First-principles data

Formula, Space group, Case, Method, "⟨d(H–Ga)⟩ (defect H, 2 neighbors, 72-site cell, 1 k-point) [Å]"
wurtzite GaN, P63mc, "In on Ga's site next to interstitial H, charge -1, Cs symmetry", RPBE at r2SCAN's lattice, 1.854